RPBE predicts that the (10-12) surface of Os2Pr (P63/mmc, #194) (slab: large) has an adsorption energy of N by RPBE of -1.97 eV, an adsorption energy of O by RPBE of -1.48 eV and an adsorption energy of N less that of O by RPBE of -0.49 eV.
RPBE predicts that the (011) surface of Zr3Mn2Ga6 (Pmmn) has an adsorption energy of N by RPBE of -1.14 eV.